DFT results

β-silicon nitride (#176), As<sub>Si</sub>, net spin 0 μB at charge +1 and 1 μB at charge 0 / HISS + one-dimensional multiphonon theory with HSE06 coupling (remark: one charge is never the lowest (negative U); such values missed their lab check badly, and real capture can be far faster) / direct multiphonon capture cross-section at 300 K (hole capture at charge 0) 4.7e-24 cm²
α-quartz silica, V<sub>O</sub>, net spin 1 μB at charge +1 and 0 μB at charge 0, in a metastable form at charge +1 / HISS + one-dimensional multiphonon theory with HSE06 coupling (remark: one charge is never the lowest (negative U); from an extrapolated curve; such values missed their lab check badly, and real capture can be far faster) / direct multiphonon capture cross-section at 300 K (hole capture at charge 0) 7e-16 cm²
4H-silicon carbide (#186), V<sub>Si</sub>–F<sub>C</sub>, on the hexagonal site of Si and the quasi-cubic site of C, net spin 1 μB at charge +2 and 2 μB at charge +1 / HSE06 + one-dimensional multiphonon theory (remark: may be a broken-symmetry spin state; such values missed their lab check badly, and real capture can be far faster) / direct multiphonon capture cross-section at 300 K (hole capture at charge +1) 5e-19 cm² / direct multiphonon capture cross-section at 150 K (hole capture at charge +1) 6.6e-20 cm² / direct multiphonon capture cross-section at 450 K (hole capture at charge +1) 1.6e-18 cm² / direct multiphonon capture coefficient at 300 K (hole capture at charge +1) 4.6e-12 cm³/s / activation energy of the capture cross-section near 300 K (hole capture at charge +1) 0.07 eV
wurtzite GaN (P63mc), Si on N's site, net spin 0 μB at charge +3 and 1 μB at charge +2 / r²SCAN + one-dimensional multiphonon theory with HSE06 coupling (remark: it has rearranged away from the named sites; one charge is never the lowest (negative U); the same atoms are lower as another defect; from an extrapolated curve; other routes probably dominate; such values missed their lab check badly, and real capture can be far faster) / direct multiphonon capture cross-section at 300 K (electron capture at charge +3) 5.2e-20 cm²
zinc-blende Si<sub>0.5</sub>Ge<sub>0.5</sub>, F<sub>i</sub>–V<sub>Ge</sub>, an ordered alloy, net spin 2 μB at charge -1 and 1 μB at charge -2 / HSE06 + one-dimensional multiphonon theory (remark: the spin is unsure; such values missed their lab check badly, and real capture can be far faster) / direct multiphonon capture cross-section at 300 K (electron capture at charge -1) 8.2e-17 cm² / direct multiphonon capture cross-section at 150 K (electron capture at charge -1) 3.1e-17 cm² / direct multiphonon capture cross-section at 450 K (electron capture at charge -1) 1.1e-16 cm² / direct multiphonon capture coefficient at 300 K (electron capture at charge -1) 1.7e-09 cm³/s / activation energy of the capture cross-section near 300 K (electron capture at charge -1) 0.03 eV
monoclinic hafnium oxide (#14), As<sub>O</sub>, on the O site with 3 Hf neighbours at a mean 2.08 Å, net spin 0 μB at charge +7 and 1 μB at charge +6 / HISS + one-dimensional multiphonon theory with HSE06 coupling (remark: it has rearranged away from the named sites; one charge is never the lowest (negative U); an unsure charge correction; the carrier changes its orbital on the way; one vibration describes it poorly; from an extrapolated curve; other routes probably dominate; such values missed their lab check badly, and real capture can be far faster) / direct multiphonon capture cross-section at 300 K (electron capture at charge +7) 4.3e-15 cm²
InGaZnO<sub>4</sub> (IGZO) (#10), O<sub>i</sub>, with its cations ordered, net spin 1 μB at charge +1 and 0 μB at charge 0 / HSE06 + one-dimensional multiphonon theory (remark: other routes probably dominate; such values missed their lab check badly, and real capture can be far faster) / direct multiphonon capture cross-section at 300 K (electron capture at charge +1) 4.1e-20 cm² / direct multiphonon capture cross-section at 150 K (electron capture at charge +1) 2.8e-20 cm² / direct multiphonon capture cross-section at 450 K (electron capture at charge +1) 5.3e-20 cm² / direct multiphonon capture coefficient at 300 K (electron capture at charge +1) 9.5e-13 cm³/s / activation energy of the capture cross-section near 300 K (electron capture at charge +1) 0.02 eV
diamond cubic Si (Fd-3m), Te on Si's site next to a vacancy of Si, net spin 1 μB at charge +1 and 2 μB at charge 0 / r²SCAN + one-dimensional multiphonon theory with HSE06 coupling (remark: the spin is unsure; the carrier changes its orbital on the way; from an extrapolated curve; such values missed their lab check badly, and real capture can be far faster) / direct multiphonon capture cross-section at 300 K (hole capture at charge 0) 1.1e-14 cm²
beta-gallium oxide, Ni<sub>Ga</sub>, on the Ga site with 6 O neighbours at a mean 2.00 Å, net spin 1 μB at charge 0 and 2 μB at charge -1 / DD-r²SCAN + one-dimensional multiphonon theory with HSE06 coupling (remark: depends on where the coupling is taken; such values missed their lab check badly, and real capture can be far faster) / direct multiphonon capture cross-section at 300 K (electron capture at charge 0) 1.6e-24 cm²
alpha-alumina, V<sub>Al</sub>, net spin 3 μB at charge 0 and 2 μB at charge -1 / HSE06 + one-dimensional multiphonon theory (remark: the spin is unsure; the carrier changes its orbital on the way; from an extrapolated curve; other routes probably dominate; such values missed their lab check badly, and real capture can be far faster) / direct multiphonon capture cross-section at 300 K (hole capture at charge -1) 3.8e-16 cm² / direct multiphonon capture cross-section at 150 K (hole capture at charge -1) 7.4e-16 cm² / direct multiphonon capture cross-section at 450 K (hole capture at charge -1) 2.7e-16 cm² / direct multiphonon capture coefficient at 300 K (hole capture at charge -1) 3.1e-09 cm³/s / activation energy of the capture cross-section near 300 K (hole capture at charge -1) -0.02 eV
monoclinic zirconia, F<sub>i</sub>, net spin 2 μB at charge +1 and 1 μB at charge 0, in a metastable form at charge +1 / HISS + one-dimensional multiphonon theory with HSE06 coupling (remark: the same atoms are lower as another defect; the carrier changes its orbital on the way; the host also self-traps holes; from an extrapolated curve; near or past the s-wave limit, so it only shows fast capture; such values missed their lab check badly, and real capture can be far faster) / direct multiphonon capture cross-section at 300 K (hole capture at charge 0) 3e-14 cm²
ordered Hf<sub>0.5</sub>Zr<sub>0.5</sub>O<sub>2</sub> (#7), V<sub>O</sub>, on the O site with 2 Hf + 1 Zr neighbours at a mean 2.11 Å, net spin 0 μB at charge +2 and 1 μB at charge +1 / DD-r²SCAN + one-dimensional multiphonon theory with HSE06 coupling (remark: from an extrapolated curve; near or past the s-wave limit, so it only shows fast capture; such values missed their lab check badly, and real capture can be far faster) / direct multiphonon capture cross-section at 300 K (electron capture at charge +2) 4.5e-16 cm²